First-principles data

The (11-20) surface plane of CoAl₂ in P-3m1 (d_slab = 5.5 Å) was studied in PET-OMat-S (machine-learned potential), where its specific surface energy equals 1.53 J/m2.
The (010) surface plane of Sr₃Ca₂O₅ in C2/m (d_slab = 3.5 Å) was studied in rigid-ion Morse (force field), where its specific surface energy equals 1.11 J/m2.
Within DFT-PBEsol, the (11-20) surface of wurtzite CdS in P63mc (8.3 Å film) is found to have a specific surface energy of 0.39 J/m2.
The (100) surface plane of InAl₂SbAs₂ in Imm2 (d_slab = 10.5 Å) was studied in PBEsol+D3(BJ) (remark: doubtful: it includes the strain energy of another functional's geometry), where its specific surface energy equals 0.85 J/m2.